Calculated properties

We ran ωB97M-V//ωB97X-D3(BJ) on gaseous InCl2(NH3) (name: amminedichloroindium) and found that its In 5s character of the added electron's orbital in the geometry-optimised anion is 48 %, its Cl 3p character of the added electron's orbital in the geometry-optimised anion is 32 %, its In 5p character of the added electron's orbital in the geometry-optimised anion is 15 %, its proportion of the added electron's orbital lying outside the occupied shells of the free atoms at the optimized anion geometry is 4 % and its root-mean-square (RMS) radius of the orbital occupied by the extra electron in the geometry-optimized anion is 2.2 Å. When gaseous InCl3(NHMe2) (name: trichloro(dimethylamine)indium) is calculated with ωB97M-V//ωB97X-D3(BJ), the In 5s character of the added electron's orbital in the geometry-optimised anion is 43 %, the Cl 3p character of the added electron's orbital in the geometry-optimised anion is 34 %, the In 5p character of the added electron's orbital in the geometry-optimised anion is 16 %, the proportion of the added electron's orbital lying outside the occupied shells of the free atoms at the optimized anion geometry is 4 % and the root-mean-square (RMS) radius of the orbital occupied by the extra electron in the geometry-optimized anion is 2.3 Å. We ran ωB97M-V//ωB97X-D3(BJ) on gaseous InBr3(PMe3) (name: tribromo(trimethylphosphine)indium) and found that its In 5s character of the added electron's orbital in the geometry-optimised anion is 40 %, its Br 4p character of the added electron's orbital in the geometry-optimised anion is 38 %, its In 5p character of the added electron's orbital in the geometry-optimised anion is 16 % and its root-mean-square (RMS) radius of the orbital occupied by the extra electron in the geometry-optimized anion is 2.5 Å. When gaseous InF(NH2) (name: amidofluoroindium) is calculated with ωB97M-V//ωB97X-D3(BJ), the In 5s character of the added electron's orbital in the geometry-optimised anion is 46 %, the N 2p character of the added electron's orbital in the geometry-optimised anion is 20 %, the In 5p character of the added electron's orbital in the geometry-optimised anion is 19 %, the F 2p character of the added electron's orbital in the geometry-optimised anion is 6 %, the proportion of the added electron's orbital lying outside the occupied shells of the free atoms at the optimized anion geometry is 5 % and the root-mean-square (RMS) radius of the orbital occupied by the extra electron in the geometry-optimized anion is 2.0 Å.